At the DD-RSH-CAM level, copper on the magnesium site (CuMg) in sellaite (MgF2) (remark: this charge state isn't settled) shows a distance from the Cu atom to its nearest neighbour, F (charge -3) of 2.30 Å and a displacement of the Cu atom from the lattice site (charge -3) of 1.48 Å.

At the DD-RSH-CAM level, interstitial Cu in CaF2 (Fm-3m) (remark: this charge state isn't settled) shows a distance from the Cu atom to its nearest neighbour, F (charge +2) of 1.95 Å, a distance from the Cu atom to its nearest neighbour, F (charge +1) of 2.27 Å, a distance from the Cu atom to its nearest neighbour, F (charge 0) of 2.44 Å and a distance from the Cu atom to its nearest neighbour, F (charge -1) of 2.58 Å.